First-principles data

Crystal & Space group & Case & Functional & Remark & Formation energy [eV] \\
\hline
In6AlSb7 & Imm2 & neutral Sb vacancy (site 1 of 4), 28-atom cell, from the pure elements & mBEEF & doubtful: it includes the strain energy of another functional's geometry & 2.54 \\
IrB3 & P-6m2 & neutral B vacancy (6-fold site), 72-atom cell, Ir-rich & hybrid DFT (HSE06) & doubtful: it includes the strain energy of another functional's geometry & 0.32 \\
CuHg2InSe4 & Cm & neutral In vacancy, 32-atom cell, from the pure elements & hybrid DFT (HSE06) & doubtful: it includes the strain energy of another functional's geometry & 3.88 \\
Sn4S6SeTe & Cm & neutral S vacancy (site 4 of 4), 24-atom cell, from the pure elements & DFT-LDA & doubtful: it includes the strain energy of another functional's geometry & 1.50 \\